| Crystal | Space group | Case | Theory | Remark | Result |
|---|---|---|---|---|---|
| Al2GeCl8 | C2/m | - | r2SCAN+rVV10 | - | phonon cut-off frequency ν_max 577 1/cm; zone-center wavenumber ν_LO of the highest longitudinal mode 575 1/cm |
| rhombohedral silver tantalum oxide (Ag2Ta4O11) | R-3c | at 300 K | r2SCAN | - | lattice thermal conductivity along the a axis 1.3 W m-1 K-1; lattice thermal conductivity along the b axis 1.3 W m-1 K-1; c-axis lattice thermal conductivity 2.0 W m-1 K-1 |
| tetragonal magnesium cadmium tin arsenide (MgCdSn2As4) | I-4 | - | r2SCAN with spin–orbit coupling | The undoped crystal's own electrons and holes change the coefficient by 10 μV/K or more up to 10¹⁸ per cm³ at 600 K and up to 10¹⁹ at 900 K, and the second set's often at heavier doping and lower temperature too. Those values, of which some even have their sign reversed, hang on the gap, and on giving electrons and holes the same relaxation time. r2SCAN usually makes a gap too narrow. HSE06 gives these bands a gap of 0.80 eV | intrinsic a-axis conductivity normalised by the relaxation time τ at room temperature 6.4e-05 ×10¹⁸ per Ω m s; intrinsic a-axis conductivity normalised by the relaxation time τ at 600 K 0.025 ×10¹⁸ per Ω m s; intrinsic a-axis conductivity normalised by the relaxation time τ at 900 K 0.23 ×10¹⁸ per Ω m s; intrinsic c-axis conductivity normalised by the relaxation time τ at room temperature 6.7e-05 ×10¹⁸ per Ω m s; intrinsic c-axis conductivity normalised by the relaxation time τ at 600 K 0.025 ×10¹⁸ per Ω m s; intrinsic c-axis conductivity normalised by the relaxation time τ at 900 K 0.23 ×10¹⁸ per Ω m s |
| CrB-type YGe | Cmcm | - | r2SCAN | - | ħω_p,a 2.0 eV; ω_p (E ∥ b) 3.0 eV; c-axis plasma frequency 5.7 eV |
| cubic zinc beryllium telluride (ZnBe3Te4) | P-43m | at 300 K | r2SCAN | - | phonon frequency at 50% of cumulative κ_lat (grain size 100 nm) 78 1/cm; phonon frequency at 90% of cumulative κ_lat (grain size 100 nm) 129 1/cm |
| zinc blende AlN | - | - | r2SCAN | signs depend on the cell's orientation | piezo coefficient d14 2.6 pC/N |
| monoclinic In3AsTeSe2 | Cm | electron carriers | r2SCAN with spin–orbit coupling | The undoped crystal's own electrons and holes change the coefficient by 10 μV/K or more up to 10¹⁸ per cm³ at 900 K, and the second set's often at heavier doping and lower temperature too. Those values hang on the gap, and on giving electrons and holes the same relaxation time. r2SCAN usually makes a gap too narrow. HSE06 gives these bands a gap of 1.10 eV | peak thermoelectric power factor per relaxation time at 600 K for a thermopower magnitude of 100 μV/K or more 3.5 ×10¹⁰ W/(m K² s); peak thermoelectric power factor per relaxation time at 900 K for a thermopower magnitude of 100 μV/K or more 10 ×10¹⁰ W/(m K² s) |
| Sr3Si2As4 | C2/c | holes | r2SCAN with spin–orbit coupling | The undoped crystal's own electrons and holes change the coefficient by 10 μV/K or more up to 10¹⁸ per cm³ at 900 K, and the second set's often at heavier doping and lower temperature too. Those values hang on the gap, and on giving electrons and holes the same relaxation time. r2SCAN usually makes a gap too narrow. HSE06 gives these bands a gap of 1.47 eV | Seebeck coefficient α for a doping density of 1e+18/cm³ at room temperature 501 uV/K; Seebeck coefficient α for a doping density of 1e+19/cm³ at room temperature 313 uV/K; Seebeck coefficient α for a doping density of 1e+20/cm³ at room temperature 175 uV/K; Seebeck coefficient α for a doping density of 1e+21/cm³ at room temperature 64 uV/K |
| rhombohedral cesium lithium aluminum fluoride (Cs2LiAl3F12) | R-3m | at 300 K | r2SCAN | - | lattice thermal conductivity along the a axis within a single 100 nm grain 2.3 W m-1 K-1; single-grain lattice thermal conductivity κ_l (b axis, 100 nm grain) 2.3 W m-1 K-1; c-axis κ_ph within one 100 nm crystallite 0.83 W m-1 K-1 |
| orthorhombic Sr2ZnAsP | Cmc21 | electron carriers | r2SCAN with spin–orbit coupling | - | peak thermoelectric power factor per relaxation time at room temperature for a thermopower magnitude of 100 μV/K or more 5.0 ×10¹⁰ W/(m K² s); peak thermoelectric power factor per relaxation time at 600 K for a thermopower magnitude of 100 μV/K or more 14 ×10¹⁰ W/(m K² s) |
| rhombohedral Ba3Ga(BO3)3 | R-3 | - | r2SCAN | - | root-mean-square displacement of oxygen along the c axis at 298 K 0.083 Å; 298 K rms displacement ⟨u_⊥c²⟩^(1/2) of oxygen atoms 0.091 Å |
| D022 VAl3 | I4/mmm | electrons | r2SCAN with spin–orbit coupling | The undoped crystal's own electrons and holes change the coefficient by 10 μV/K or more up to 10²⁰ per cm³ at 300 K, up to 10²¹ at 600 K and up to 10²¹ at 900 K, and the second set's often at heavier doping and lower temperature too. Those values, of which some even have their sign reversed, hang on the overlap, and on giving electrons and holes the same relaxation time. HSE06 gives these bands no gap | Seebeck coefficient α for a doping density of 1e+18/cm³ at room temperature 2 uV/K; Seebeck coefficient α for a doping density of 1e+19/cm³ at room temperature 1 uV/K; Seebeck coefficient α for a doping density of 1e+20/cm³ at room temperature -5 uV/K; Seebeck coefficient α for a doping density of 1e+21/cm³ at room temperature -24 uV/K |
| trigonal silver indium aluminum oxide (Ag2InAlO4) | P-3m1 | - | r2SCAN | - | ε_inf 5.22; lattice contribution to the static dielectric constant 4.60; refr. index 2.28; birefringence 0.069; below-bandgap Fresnel reflectance 0.153; electronic polarizability 14.3 Å³ per formula unit |
| orthorhombic GeAsSe | Pnna | hole carriers | HSE06 with spin–orbit coupling | - | Seebeck coefficient α for a doping density of 1e+18/cm³ at 900 K 773 uV/K; Seebeck coefficient α for a doping density of 1e+19/cm³ at 900 K 575 uV/K; Seebeck coefficient α for a doping density of 1e+20/cm³ at 900 K 376 uV/K; Seebeck coefficient α for a doping density of 1e+21/cm³ at 900 K 178 uV/K |
| cubic BP | - | - | r2SCAN | - | explicit (electron-phonon) part of the temperature derivative of the energy gap at room temperature -0.14 meV/K; constant-volume zero-point band-gap renormalisation -109 meV; constant-volume vibrational band-gap renormalisation at room temperature -127 meV |
| monoclinic Sr2Mn(OH)6 | P21/c | - | r2SCAN+U and HSE06 | - | ε_inf 2.84; lattice contribution to the static dielectric constant 10.8; refr. index 1.69; birefringence 0.005; below-bandgap Fresnel reflectance 0.065; electronic polarizability 13.5 Å³ per formula unit |
| monoclinic bismuth selenide (BiSe2) | C2/m | - | HSE06 with spin–orbit coupling | - | intrinsic σ/τ along the most conductive axis at 600 K 0.00057 ×10¹⁸ per Ω m s; intrinsic σ/τ along the most conductive axis at 900 K 0.032 ×10¹⁸ per Ω m s; relaxation-time-normalized conductivity at 600 K (undoped, second-highest principal value) 0.00028 ×10¹⁸ per Ω m s; relaxation-time-normalized conductivity at 900 K (undoped, second-highest principal value) 0.015 ×10¹⁸ per Ω m s; undoped σ/τ along the least conducting axis at 600 K 0.00022 ×10¹⁸ per Ω m s; undoped σ/τ along the least conducting axis at 900 K 0.012 ×10¹⁸ per Ω m s |
| monoclinic In3AsP2 | Cc | - | r2SCAN+rVV10 | - | theoretical band gap E_g 0.74 eV |
| trigonal cesium iron chloride (Cs3Fe2Cl9) | P-3m1 | - | r2SCAN+U+rVV10 and HSE06 | has imaginary modes | ε_inf 3.38; refr. index 1.84; birefringence 0.050; below-bandgap Fresnel reflectance 0.087; electronic polarizability 40.7 Å³ per formula unit; highest polar LO phonon frequency 331 1/cm |
| orthorhombic magnesium scandium rhodium oxide (MgScRhO4) | Imma | - | r2SCAN | - | Mg rms displacement from equilibrium along a, ⟨u_a²⟩^(1/2), at 298 K 0.075 Å; rms displacement of Mg along the b axis at 298 K 0.069 Å; root-mean-square displacement of magnesium along the c axis at 298 K 0.077 Å; Sc rms displacement from equilibrium along a, ⟨u_a²⟩^(1/2), at 298 K 0.062 Å; rms displacement of Sc along the b axis at 298 K 0.074 Å; root-mean-square displacement of scandium along the c axis at 298 K 0.074 Å |
| rhombohedral KH3F4 | R-3c | - | r2SCAN | - | ε_inf 1.78; lattice contribution to the static dielectric constant 3.53; refr. index 1.33; birefringence 0.047; below-bandgap Fresnel reflectance 0.020; electronic polarizability 4.52 Å³ per formula unit |
| monoclinic Ca2TeO5 | C2/c | electron carriers | HSE06 with spin–orbit coupling | - | Seebeck coefficient α for a doping density of 1e+18/cm³ at room temperature -413 uV/K; Seebeck coefficient α for a doping density of 1e+19/cm³ at room temperature -222 uV/K; Seebeck coefficient α for a doping density of 1e+20/cm³ at room temperature -74 uV/K |
| trigonal tungsten molybdenum selenide (WMoSe4) | P-3m1 | hole carriers | HSE06 with spin–orbit coupling | - | Seebeck coefficient α for a doping density of 1e+18/cm³ at 900 K 624 uV/K; Seebeck coefficient α for a doping density of 1e+19/cm³ at 900 K 432 uV/K; Seebeck coefficient α for a doping density of 1e+20/cm³ at 900 K 237 uV/K; Seebeck coefficient α for a doping density of 1e+21/cm³ at 900 K 89 uV/K |
| tetragonal strontium tin selenide (Sr3SnSe4) | P4/mmm | hole carriers | r2SCAN with spin–orbit coupling | The undoped crystal's own electrons and holes change the coefficient by 10 μV/K or more up to 10¹⁸ per cm³ at 900 K, and the second set's often at heavier doping and lower temperature too. Those values hang on the gap, and on giving electrons and holes the same relaxation time. r2SCAN usually makes a gap too narrow. HSE06 gives these bands a gap of 0.96 eV | Seebeck coefficient α for a doping density of 1e+18/cm³ at 600 K 474 uV/K; Seebeck coefficient α for a doping density of 1e+19/cm³ at 600 K 278 uV/K; Seebeck coefficient α for a doping density of 1e+20/cm³ at 600 K 95 uV/K |